{"compound": "clean ruthenium (0001) surface", "system": "(tert-butylimido)tris(dimethylamido)tantalum adsorbed on a full inhibitor layer of (dimethylamino)trimethylsilane (bound by SiMe3(NMe2) → SiC5H14N* + ½ H2; 1.9 per nm²), less one molecule per cell,, cell footprint 1.57 nm²", "method": "transition-state theory on rev-vdW-DF2//r2SCAN+rVV10", "remark": "not checked against measurements; with estimated vibrations", "Arrhenius activation energy for molecular desorption (250 °C) [eV]": 1.83, "log10[k_des,mol (s⁻¹)] at 150 °C": 1.8, "log10[k_des,mol (s⁻¹)] at 250 °C": 6.0, "log10[k_des,mol (s⁻¹)] at 350 °C": 8.8}
{"compound": "Ta(NH2)(HI)I2 adsorbed on N-terminated ε-TaN(10-11)", "method": "rev-vdW-DF2", "remark": "some starts fell apart, so it may be short-lived", "net charge of the adsorbed species by Bader analysis [e]": -0.41, "ΔΦ upon adsorption (1 adsorbate per 1.12 nm²) [eV]": -0.30, "highest harmonic wavenumber of the adsorbate [cm^-1]": 3405}
{"compound": "wurtzite-type Al0.75Sc0.25N with yttrium substituted on 4.17% of the cation sites", "system": "no applied stress, one SQS realization with cell contents Al34Sc12Y2N48, uniformly poled (one domain)", "method": "HSE06", "remark": "not checked against measurements", "C11 [GPa]": 316, "C12 [GPa]": 146, "C13 [GPa]": 129, "C33 [GPa]": 237, "C44 [GPa]": 102}
{"compound": "a-HfSiO4", "system": "one H2O molecule", "method": "transition-state theory on rev-vdW-DF2 on r2SCAN+rVV10 geometries", "remark": "not checked against measurements; a learned potential made the glass; for the intact gas, which may also react with the glass; uncertain by an order of magnitude or more; a real film may be far more permeable; in some cells a lower path may be missing, or the barrier is only a lower bound for its path, or the gas only turns or shifts at the saddle, or one of the path's saddles is unconfirmed, so the barrier may be too low", "log10 of the permeability coefficient in mol/(m·s·Pa) at infinite dilution and 200 °C, median over 5 simulation cells": -22.9, "log10 of the permeability coefficient in mol/(m·s·Pa) at infinite dilution and 400 °C, median over 5 simulation cells": -20.8, "log10 of the permeability coefficient in mol/(m·s·Pa) at infinite dilution and 900 °C, median over 5 simulation cells": -18.6}
{"compound": "Ca/Zr co-doped zinc-blende GaN (4.17% Ca and 4.17% Zr, as fractions of cation sites)", "system": "fully relaxed, single Ga44Ca2Zr2N48 SQS", "method": "HSE06 on r2SCAN+rVV10 geometries", "remark": "not checked against measurements", "ΔE_VBM with respect to the wurtzite phase (aligned at anion sites) [eV]": 0.44, "conduction band edge position relative to the wurtzite conduction band edge, aligned at the anions [eV]": -0.18}
{"compound": "ordered Hf0.5Zr0.5O2", "space_group": "Pc, no. 7", "system": "C on the O site (C_O), polar orthorhombic phase, Hf and Zr in alternate (001) planes, charge -2, on the O site with 2 Hf at 2.12 to 2.24 Å and 2 Zr at 2.15 to 2.26 Å, atom: Hf with 6 O at 2.07 to 2.27 Å and 1 C at 2.09 Å, 2.1 Å from the defect", "method": "HSE06 ΔSCF on r2SCAN geometries", "remark": "such values missed their lab check, which had only other elements; the frozen core may make Hf's shifts 10 to 20% too large", "change in hafnium 4f binding energy from its perfect-crystal value [eV]": -1.31}
{"compound": "monoclinic hafnium oxide", "space_group": "P21/c, no. 14", "system": "Cu on the Hf site (Cu_Hf), charge 0, spin 1/2, about C1 symmetry, nucleus: Hf with 7 O at 2.04 to 2.25 Å, 3.49 Å from the atom with the most spin", "method": "PBEsol on HSE06 geometries", "remark": "a lower, rearranged state exists", "Voronoi atomic spin population ρ [electrons]": -0.001}
{"compound": "Ir", "space_group": "Fm-3m", "system": "free-standing 1.11 nm thick (111) film, 5 atomic layers, with 7.8 F atoms/nm² adsorbed in an ordered layer on the top face, 300 K, current along [1-21]", "method": "PBEsol on rescaled r2SCAN geometries", "remark": "not checked against measurements", "width-normalised Sharvin conductance GSh/W [G₀/nm]": 22.0, "ballistic conductance per unit cross-sectional area [×10¹⁵ S/m²]": 1.54, "ballistic conductance per unit area normalised by its bulk value": 0.759, "relative conductivity σ/σ_bulk (constant-τ approximation, same τ for both)": 0.548, "ballistic conductance ratio G/G_clean (same crystallographic direction)": 0.861}
{"compound": "wurtzite-type GaN with indium substituted on 16.7% of the cation sites", "system": "(0001) growth plane, +3% biaxial strain, one quasi-random Ga40In8N48 simulation cell, free of domain walls", "method": "LDA", "remark": "not checked against measurements", "C11 [GPa]": 287, "C12 [GPa]": 91, "C13 [GPa]": 89, "C33 [GPa]": 309, "C44 [GPa]": 90}
{"compound": "amorphous oxide of In and Ga in the atomic ratio 1:1", "system": "O atom (bonded to 3 In and 1 Ga; 3.06 Å from the defect) at an O vacancy holding two H (charge +2; as one H on metal and a hydroxyl; the missing O was bonded to 1 In and 2 Ga; nearest metals Ga at 1.6 Å, In at 2.1 Å, Ga at 2.7 Å, Ga at 3.0 Å and In at 3.2 Å)", "method": "r2SCAN", "remark": "not checked against measurements; a learned potential made the glass; without the cell's charged background, about 0.2 eV higher per unit of positive charge; with the core hole its sign may differ", "initial-state chemical shift of the O 1s binding energy from its mean in the defect-free film [eV]": -0.27, "change in the atom's initial-state O 1s binding energy on introducing the defect [eV]": 0.40}
{"compound": "N on an outer site of S in free-standing monolayer TiS3", "method": "rev-vdW-DF2", "remark": "a carrier spreads over the cell; a lower bound, as the guest's own compounds aren't counted; not checked against measurements", "E_f (q = 0, Ti-rich, μ_N from N2 gas) [eV]": 0.20, "E_f (q = 0, S-rich, μ_N from N2 gas) [eV]": 1.59}
{"compound": "clean tungsten (110) surface", "system": "reaction C2H5S* → C2H4 + SH* at a full inhibitor layer of diethyl sulfide (bound by Et2S → C2H5S* + C2H5*; 2.7 per nm²), cell footprint 1.48 nm²", "method": "transition-state theory on rev-vdW-DF2//r2SCAN+rVV10", "remark": "r2SCAN+rVV10 missed its lab check on layers' densities and losses; a higher saddle may lie on the way; with estimated vibrations", "log10 of the forward rate constant in s⁻¹ at 250 °C": 0.4}